{"formula": "Pb2SnTiO6", "sg": "R3m", "case": "neutral missing lead atom (site 2 of 2), 30-atom simulation cell, with respect to the elemental phases", "xc": "rVV10", "remark": "doubtful: it includes the strain energy of another functional's geometry", "E_form [eV]": 4.77}
{"formula": "MoP", "sg": "P3m1", "case": "neutral phosphorus self-interstitial, 36-atom simulation cell, P-rich chemical potentials", "xc": "SevenNet-l3i5 (machine-learned potential)", "E_form [eV]": 3.60}
{"formula": "KMgBi", "sg": "P4/nmm", "case": "neutral oxygen interstitial, 24-atom simulation cell, with respect to the elemental phases", "xc": "MACE-MPA-0 (machine-learned potential)", "E_form [eV]": -2.66}
{"formula": "MoSeTe", "sg": "P-6m2", "case": "neutral Se-on-Te antisite, 24-atom cell, from the pure elements", "xc": "rev-vdW-DF2", "E_form [eV]": -0.71}
{"formula": "ZrGeSb", "sg": "P4/nmm", "case": "neutral zirconium self-interstitial, 24-atom simulation cell, with respect to the elemental phases", "xc": "DFT (PBEsol)", "E_form [eV]": 2.08}
{"formula": "Hf2ZrTiN4", "sg": "Pmm2", "case": "neutral missing nitrogen atom (site 1 of 4), 32-atom simulation cell, with respect to the elemental phases", "xc": "PET-OMat-S (machine-learned potential)", "E_form [eV]": 3.62}
{"formula": "Sc3TiN4", "sg": "Pm-3m", "case": "neutral missing nitrogen atom (next to 6 Sc), 32-atom simulation cell, with respect to the elemental phases", "xc": "DFT (r2SCAN)", "E_form [eV]": 4.41}
{"formula": "TaWSi4", "sg": "C2/m", "case": "neutral W vacancy, 36-atom cell, from the pure elements", "xc": "DFT (r2SCAN)", "E_form [eV]": 4.09}
{"formula": "Ti2CuAl", "sg": "Cmmm", "case": "neutral Ti-on-Al antisite, 32-atom cell, from the pure elements", "xc": "PET-OMat-S (machine-learned potential)", "E_form [eV]": 1.15}
{"formula": "Ru2Pt", "sg": "Immm", "case": "neutral platinum antisite on the ruthenium site, 27-atom simulation cell, Pt-rich chemical potentials", "xc": "DFT (r2SCAN)", "E_form [eV]": -0.11}
{"formula": "CoAs2", "sg": "P-1", "case": "neutral missing cobalt atom, 36-atom simulation cell, Co-rich chemical potentials", "xc": "SevenNet-l3i5 (machine-learned potential)", "E_form [eV]": 1.85}
{"formula": "MAX-phase Ti2AlN", "case": "neutral aluminum self-interstitial, 32-atom simulation cell, with respect to the elemental phases", "xc": "SevenNet-0 (machine-learned potential)", "E_form [eV]": 2.15}
{"formula": "B2 MnPd", "case": "neutral missing palladium atom, 32-atom simulation cell, Mn-rich chemical potentials", "xc": "DFT (PBEsol)", "E_form [eV]": 1.54}
{"formula": "Cd2SeTe", "sg": "R3m", "case": "neutral Te vacancy, under -1.2% of biaxial strain in the (0001) plane ({111} on the underlying cubic axes), 28-atom cell, from the pure elements", "xc": "PET-OMat-S (machine-learned potential)", "E_form [eV]": 1.82}
{"formula": "MgZn2O3", "sg": "P21", "case": "neutral missing oxygen atom (site 2 of 3), 24-atom simulation cell, with respect to the elemental phases", "xc": "DFT (PBEsol)", "E_form [eV]": 4.80}
{"formula": "Mg2GaAl3O8", "sg": "R-3m", "case": "neutral Ga-on-Mg antisite, 28-atom cell, from the pure elements", "xc": "DFT (r2SCAN)", "E_form [eV]": 4.70}
{"formula": "Ge7Si", "sg": "P3m1", "case": "neutral Ge vacancy (site 5 of 7), 32-atom cell, Ge-rich", "xc": "PET-MAD-S 1.6 (machine-learned potential)", "E_form [eV]": 2.82}
{"formula": "VCoNiSi3", "sg": "R3m", "case": "neutral Si-on-Co antisite (next to 7 Si and 1 V), 36-atom cell, from the pure elements", "xc": "DFT (r2SCAN)", "E_form [eV]": 2.71}
{"formula": "Li4BaP2", "sg": "I41/amd", "case": "neutral missing barium atom, 28-atom simulation cell, with respect to the elemental phases", "xc": "DFT (PBE)", "remark": "doubtful: it includes the strain energy of another functional's geometry", "E_form [eV]": 4.75}
{"formula": "ordered Hf0.5Zr0.5Br4", "sg": "P2", "case": "neutral bromine self-interstitial, 30-atom simulation cell, with respect to the elemental phases", "xc": "PBE+D3(BJ)", "E_form [eV]": 0.87}
{"formula": "rhombohedral BiFeO3", "sg": "R3c", "case": "neutral missing bismuth atom, 30-atom simulation cell, with respect to the elemental phases", "xc": "DFT (PBE)", "E_form [eV]": 3.38}
{"formula": "NiPS3", "sg": "C2/m", "case": "neutral S vacancy (site 2 of 2), 30-atom cell, from the pure elements", "xc": "rVV10", "E_form [eV]": 1.22}
{"formula": "SnBi", "sg": "Imm2", "case": "neutral missing bismuth atom, 32-atom supercell at +2.4% equibiaxial strain parallel to (100), Sn-rich growth conditions", "xc": "DFT (PBE)", "remark": "doubtful: it includes the strain energy of another functional's geometry", "E_form [eV]": 0.36}
{"formula": "rutile TiO2", "sg": "P42/mnm", "case": "neutral Ti vacancy, 24-atom cell, O-rich", "xc": "SevenNet-l3i5+D3(BJ) (machine-learned potential)", "E_form [eV]": 5.55}
{"formula": "InGa3Al2N6", "sg": "Cm", "case": "neutral missing nitrogen atom (site 5 of 6), 36-atom simulation cell, with respect to the elemental phases", "xc": "MACE-MPA-0 (machine-learned potential)", "E_form [eV]": 2.93}
{"formula": "Ca6MnN5", "sg": "P63/mcm", "case": "neutral calcium self-interstitial, 24-atom simulation cell, with respect to the elemental phases", "xc": "SevenNet-0 (machine-learned potential)", "E_form [eV]": 1.63}
{"formula": "YbC6", "sg": "P63/mmc", "case": "neutral missing carbon atom, 56-atom simulation cell, C-rich chemical potentials", "xc": "DFT (r2SCAN)", "remark": "doubtful", "E_form [eV]": 2.86}
{"formula": "BaSnO3", "sg": "Cmmm", "case": "neutral missing oxygen atom (site 1 of 2), 30-atom supercell at -1.2% equibiaxial strain parallel to (110), pure elements as reservoirs", "xc": "MACE-MPA-0 (machine-learned potential)", "E_form [eV]": 4.00}
{"formula": "Si3CGe2", "sg": "I-4m2", "case": "neutral missing carbon atom, 30-atom simulation cell, with respect to the elemental phases", "xc": "DFT (PBE)", "remark": "doubtful: it includes the strain energy of another functional's geometry", "E_form [eV]": 0.21}
{"formula": "In2GaSb3", "sg": "P3m1", "case": "neutral missing antimony atom (next to 1 Ga and 3 In), 24-atom simulation cell, with respect to the elemental phases", "xc": "r²SCAN+SOC", "remark": "doubtful: it includes the strain energy of another functional's geometry", "E_form [eV]": 2.42}
{"formula": "Ca3Zr3Sn2C2", "sg": "P-4m2", "case": "neutral tin antisite on the zirconium site (site 2 of 2), 30-atom simulation cell, with respect to the elemental phases", "xc": "DFT (PBEsol)", "E_form [eV]": 1.69}
{"formula": "VNbC2", "sg": "R-3m", "case": "neutral V-on-Nb antisite, 28-atom cell, from the pure elements", "xc": "DFT (PBE)", "E_form [eV]": 0.32}